Calculated properties

KAlTe$_{2}$ [C2/c] / SCAN+rVV10 / formation energy: -0.9 eV atom⁻¹
LiCuPb$_{2}$Cl$_{6}$ [R3] / SevenNet-l3i5 (machine-learned potential) / formation energy: -1.2 eV atom⁻¹
Ce2SeH4 [R-3m] / MACE-MPA-0 (machine-learned potential) / formation energy: -0.9 eV atom⁻¹
MgVCo$_{4}$Ga$_{2}$ [P4/mmm] / DFT-PBEsol / formation energy: -0.3 eV atom⁻¹